Simulation summary

| Compound | Symmetry | Method | Remark | Mixing energy relative to CdTe and CdS in the F$\bar{4}$3m structure [meV atom⁻¹] |
|---|---|---|---|---|
| ordered CdTe$_{0.25}$S$_{0.75}$ | P$\bar{4}$3m, #215 | PBE | doubtful: it includes the strain energy of another functional's geometry | 31.40 |